First-principles data

formula & space group & functional & heat of formation [eV atom⁻¹] \\
\hline
C16H22Br6F2As2Sn & P-1, no. 2 & r2SCAN+D3(BJ) & -0.3 \\